DFT results

When the reaction ZrCp(NMe2)3 → C11H22N3Zr* + H* (by C-H scission; ZrCp(NMe2)3 = (cyclopentadienyl)tris(dimethylamido)zirconium) at a full inhibitor layer of aniline (bound by aniline → C6H6N* + ½ H2; 2.7 per nm²), less one molecule per cell, on W (110), bare (slab cell with a surface area of 1.48 nm²) is calculated with rev-vdW-DF2//r2SCAN+rVV10 (remark: not checked against measurements), the ETS − E(separated reactants) is -0.67 eV, the barrier height measured from the adsorbed state is 0.77 eV, the inhibitor-induced shift in transition-state energy (inhibited minus uninhibited surface, each at its best site) is 2.29 eV and the ΔEr for forming the adsorbed products from the non-interacting reactants is -1.56 eV.
We ran r2SCAN+rVV10 on the reaction Co(CO)3(NO) → Co(CO)2(NO)* + CO* at a full inhibitor layer of (dimethylamino)trimethylsilane (bound by SiMe3(NMe2) → SiC5H14N* + ½ H2; 1.9 per nm²) on Ru (0001), bare (slab cell with a surface area of 1.57 nm²) (remark: not checked against measurements; the inhibitors move aside, over an unknown barrier; the top may be a constrained point on the way into the layer) and found that its ETS − E(separated reactants) is 0.12 eV and its inhibitor-induced shift in transition-state energy (inhibited minus uninhibited surface, each at its best site) is 4.00 eV.
When the reaction Ru(cymene)(chd) → C16H21Ru* + H* (by C-H scission; Ru(cymene)(chd) = (1,3-cyclohexadiene)(p-cymene)ruthenium) on bare Mo(110) (1.12 nm² cell) is calculated with r2SCAN+rVV10 (remark: this method missed its lab check on barriers; crowded by its periodic images), the ETS − E(separated reactants) is -3.57 eV.
When the reaction O-H* + MoOCl4 → O-MoCl4(OH)* on hydroxylated rutile SnO₂(110) surface, terminal OH density 4.7 nm⁻² and bridging OH density 4.7 nm⁻² (slab cell with a surface area of 1.29 nm²) is calculated with rev-vdW-DF2//r2SCAN+rVV10 (remark: r2SCAN+rVV10 missed its lab check on barriers; other bonds change too; sensitive to the slab's thickness; the saddle may be that of another motion), the ETS − E(separated reactants) is -0.14 eV.
When the reaction Ru(tmm)(CO)3 → Ru(tmm)(CO)2* + CO* (Ru(tmm)(CO)3 = tricarbonyl(trimethylenemethane)ruthenium) at a full inhibitor layer of acetone (bound by acetone → C3H5O* + ½ H2; 3.4 per nm²) on bare TiN(100) (1.78 nm² cell) is calculated with optB88-vdW//r2SCAN+rVV10 (remark: not checked against measurements; from a constrained structure, not a true saddle), the ETS − E(separated reactants) is 0.77 eV and the inhibitor-induced shift in transition-state energy (inhibited minus uninhibited surface, each at its best site) is 1.34 eV.
When the reaction RuCpEt(CO)2 → Ru(C5H5)Et(CO)* + CO* (RuCpEt(CO)2 = dicarbonyl(cyclopentadienyl)(ethyl)ruthenium) at a full inhibitor layer of butanethiol (bound by BuSH → C4H9S* + ½ H2; 6.1 per nm²) on Cu (111), bare (slab cell with a surface area of 1.48 nm²) is calculated with rev-vdW-DF2//r2SCAN+rVV10 (remark: not checked against measurements; a surface atom is drawn up, over an unknown barrier; from a constrained structure, not a true saddle; its electronic state is in doubt), the ETS − E(separated reactants) is 3.45 eV, the barrier height measured from the adsorbed state is 3.80 eV and the inhibitor-induced shift in transition-state energy (inhibited minus uninhibited surface, each at its best site) is 3.62 eV.
When the reaction O-H* + Hf(NMe2)4 → O-Hf(NMe2)3* + HNMe2 (Hf(NMe2)4 = tetrakis(dimethylamido)hafnium) at a full inhibitor layer of HCOOH (bound by HCOOH + OH* → CHO2* + H2O; 6.7 per nm²), less one molecule per cell, on amorphous HfO₂ with 6.7×10¹⁴ OH/cm² (slab cell with a surface area of 1.19 nm²) is calculated with rev-vdW-DF2//r2SCAN+rVV10 (remark: not checked against measurements; a lower path may exist; an unconfirmed saddle; one patch of a glass that a learned potential made; other bonds change too; the inhibitors move aside, over an unknown barrier), the ETS − E(separated reactants) is -0.78 eV and the barrier height measured from the adsorbed state is 0.26 eV.
We ran r2SCAN+rVV10 on the reaction Ru(EtCp)* + H2 → RuH* + EtCpH on amorphous Al₂O₃ (7.2 OH per nm²) after chemisorption of (ethylcyclopentadienyl)(dimethylpentadienyl)ruthenium as O-Ru(EtCp)* at O-H* sites with release of Hdmpd (slab cell with a surface area of 1.11 nm²) (remark: not checked against measurements; from a constrained structure, not a true saddle; one patch of a glass that a learned potential made; the reference surface relaxed to a lower form; the slab has a lower form) and found that its ETS − E(separated reactants) is 0.60 eV.
We ran optB88-vdW//r2SCAN+rVV10 on the reaction Mo(CO)6 → Mo(CO)5* + CO at a full inhibitor layer of octylphosphonic acid (bound by OctPO3H2 + NH2* → PC8H18O3* + NH3; 4.3 per nm²), less one molecule per cell, on a-Si₃N₄ with 4.3 NH₂/nm² and 4.3 NH/nm² (slab cell with a surface area of 1.16 nm²) (remark: not checked against measurements; a structure isn't fully relaxed; from a constrained structure, not a true saddle; its edge-sharing tetrahedra may be unusually reactive; one patch of a glass that a learned potential made; the reference layer relaxed to a lower form; the slab has a lower form) and found that its ETS − E(separated reactants) is 5.38 eV, its barrier height measured from the adsorbed state is 6.04 eV and its inhibitor-induced shift in transition-state energy (inhibited minus uninhibited surface, each at its best site) is 4.95 eV.
When the reaction O-[C3H9Si]* + AlHMe2 → O-AlHMe* + [C3H9Si]Me (AlHMe2 = hydridodimethylaluminium) at a full inhibitor layer of (dimethylamino)trimethylsilane (bound by SiMe3(NMe2) + H* → SiC3H9* + C2H7N; 2.8 per nm²) on amorphous SiO₂ with 4.1×10¹⁴ OH/cm² (slab cell with a surface area of 1.45 nm²) is calculated with optB88-vdW//r2SCAN+rVV10 (remark: not checked against measurements; one patch of a glass that a learned potential made; the slab has a lower form), the ETS − E(separated reactants) is 0.56 eV, the barrier height measured from the adsorbed state is 1.35 eV, the ΔEr for forming the adsorbed products from the non-interacting reactants is -0.65 eV and the energy of the separated products relative to the separated reactants is -0.93 eV.
When the reaction [C2H5O]* + Ru(tmm)(CO)3 → [C2H5O]Ru(tmm)(CO)2* + CO (Ru(tmm)(CO)3 = tricarbonyl(trimethylenemethane)ruthenium) at a full inhibitor layer of ethanol (bound by EtOH + OH* → C2H5O* + H2O; 4.5 per nm²) on hydroxylated monoclinic ZrO₂(1̄11) facet bearing 4.5 bridging OH groups per square nanometer (slab cell with a surface area of 1.33 nm²) is calculated with optB88-vdW//r2SCAN+rVV10 (remark: not checked against measurements; an unconfirmed saddle), the ETS − E(separated reactants) is 1.56 eV and the barrier height measured from the adsorbed state is 2.22 eV.
When the reaction [C4H7O]* + Hf(NMe2)4 → NMe2* + [C4H7O]Hf(NMe2)3* (Hf(NMe2)4 = tetrakis(dimethylamido)hafnium) at a full inhibitor layer of butanal (bound by butanal → C4H7O* + ½ H2; 6.1 per nm²), less one molecule per cell, on Co (0001), bare (slab cell with a surface area of 1.47 nm²) is calculated with optB88-vdW//r2SCAN+rVV10 (remark: not checked against measurements; from a constrained structure, not a true saddle; the reference layer relaxed to a lower form), the ETS − E(separated reactants) is 2.95 eV and the barrier height measured from the adsorbed state is 3.80 eV.
We ran r2SCAN+rVV10 on the reaction [C4H9O3P]H* + HfCl4 → [C4H9O3P]HfCl3* + HCl at a full inhibitor layer of butylphosphonic acid (bound by BuPO3H2 → PC4H10O3* + ½ H2; 5.2 per nm²), less one molecule per cell, on distorted bare cubic TaN(100) surface (slab cell with a surface area of 1.54 nm²) (remark: not checked against measurements; from a constrained structure, not a true saddle; its electronic state is in doubt; the ideal slab's distortion is peculiar to this cell; the reference layer relaxed to a lower form) and found that its ETS − E(separated reactants) is 1.37 eV and its barrier height measured from the adsorbed state is 1.89 eV.
When the reaction MoF6 → MoF5* + F* on pristine (110) surface of NiAl (slab cell with a surface area of 0.92 nm²) is calculated with rev-vdW-DF2//r2SCAN+rVV10 (remark: r2SCAN+rVV10 missed its lab check on barriers; a higher saddle may lie on the way; a lower path may exist; other bonds change too), the ETS − E(separated reactants) is -2.53 eV.
When the reaction MoCl5 → MoCl4* + Cl* at a full inhibitor layer of butylphosphonic acid (bound by BuPO3H2 → PC4H10O3* + ½ H2; 4.8 per nm²) on bare Pt(111) (1.67 nm² cell) is calculated with r2SCAN+rVV10 (remark: not checked against measurements; the inhibitors move aside, over an unknown barrier; the top may be a constrained point on the way into the layer), the ETS − E(separated reactants) is 1.31 eV and the inhibitor-induced shift in transition-state energy (inhibited minus uninhibited surface, each at its best site) is 4.41 eV.
When the reaction Ru(cymene)* + H2 → Ru(H2)* + cymene on amorphous MoO3 with 4.1 OH per nm² (a model of molybdenum's native oxide), carrying the product of Ru(cymene)(chd) → Ru(cymene)* + chd (slab cell with a surface area of 1.46 nm²) is calculated with rev-vdW-DF2//r2SCAN+rVV10 (remark: not checked against measurements; a lower path may exist; from a constrained structure, not a true saddle; one patch of a glass that a learned potential made; the precursor's own reaction is doubtful), the ETS − E(separated reactants) is 1.00 eV.